Calculated properties

r2SCAN gives LaPd5 (11-22) (#191) a surface formation energy of 1.51 J/m^2.